DFT results

Within r2SCAN, tetragonal InAlP<sub>2</sub> [I-42d] is found to have a specific isochoric heat capacity c<sub>v</sub> at T = 298 K of 0.422 J g⁻¹ K⁻¹.